First-principles data

1. orthorhombic ordered PbSe0.4Te0.6 (Immm, #71), (100) surface, d_slab = 4.4 Å: WC (remark: doubtful: the cells may differ in a second way, such as a distortion that only some of them made, so their differences needn't come from the stated change) computed smallest valence-to-conduction band gap at the same k-point 1.202 eV